First-principles data

Task: estimate the LAK on r²SCAN geometries result for an In atom (bonded to 5 O; 2.81 Å from the defect) at an O vacancy holding one H (charge -1; as H on metal; the missing O was bonded to 3 In and 1 Zn; nearest metals In at 2.1 Å, Zn at 2.3 Å, In at 2.5 Å, In at 2.8 Å and Ga at 3.0 Å) in a-InGaZnO4 (remark: such values missed their lab check, which had only other elements; a learned potential made the glass; it may ionize in a larger cell; metals trap two of the electrons, and in HSE06 such forms are almost never as stable as charge +1; includes a lasting rearrangement of the glass; the sign means little, as η is near 1).
Answer: nuclear quadrupole interaction constant C_Q(¹¹⁵In) 162 MHz